Computed values

Ti at the Σ3 (111)[1-10] symmetric tilt grain boundary in fcc Rh (one solute atom per 0.75 nm²) was studied in RPBE (remark: the same calculation in r2SCAN missed its lab check), where its segregation energy from a substitutional site in bulk Rh (negative if bound) (most stable site) equals -0.08 eV.
Within r2SCAN meta-GGA, Mg at the Rh(111)/TiN(111) coincidence interface with Ti-terminated TiN (areal solute density 1/1.00 nm⁻², commensurate 16:13 surface cells, θ = 13.9°, ε(TiN) = -0.4%, -0.4%) (remark: not checked against measurements; an idealized interface, with no sites tried inside the TiN) is found to have a segregation energy from a substitutional site in bulk Rh (negative if bound) (most stable site) of -0.12 eV.